At the rev-vdW-DF2//r2SCAN+rVV10 level, the etch step (*O)Si(CH3)3 + HF(g) + H2O(g) → *OH + H2O(g) + SiF(CH3)3(g) (HF breaking the last Si-O back bond, with H2O as the proton's relay) on hydroxylated α-cristobalite SiO2(101) (4.9 OH/nm², single silanols) (A_cell = 1.63 nm²) (remark: not checked against measurements) shows an E(slab with both reactants co-adsorbed) − E(slab) − ΣE(isolated molecules) of -1.38 eV, a relative energy of the separated products (separated reactants = 0) of -0.13 eV, a reaction energy before product desorption (relative to isolated reactants) of -1.22 eV and a total desorption energy of the two gaseous products of 1.09 eV.